Computed values

monoclinic HfO₂(-111) ALD starting surface with 2.3 terminal hydroxyls and 2.3 bridging hydroxyls (OH) per nm², reaction O-H* + HfBr4 → O-HfBr3* + HBr (first ligand exchange), surface supercell of 1.31 nm² by transition-state theory on ωB97M-V//r2SCAN+rVV10 (remark: r2SCAN+rVV10 missed its lab check on barriers; a lower path may exist; other bonds change too; the products lie above the transition state) → log10[k(100 °C)/s⁻¹], starting from the adsorbed state 1.4, log10[k(200 °C)/s⁻¹], starting from the adsorbed state 3.8, log10[k(300 °C)/s⁻¹], starting from the adsorbed state 5.3, log10[k(400 °C)/s⁻¹], starting from the adsorbed state 6.4
clean Si(001)-2×1, reaction SiH3Cl(g) → SiH2Cl* + H* (dissociative adsorption) at neighbouring atoms of two dimers in one row (bare Si and bare Si), 2.36 nm² cell by transition-state theory on r2SCAN+rVV10 (remark: this method missed its lab check on barriers; the path was followed in a higher electronic state) → log10[k(800 °C)/s⁻¹], starting from the adsorbed state 11.0, log10[k(1000 °C)/s⁻¹], starting from the adsorbed state 11.3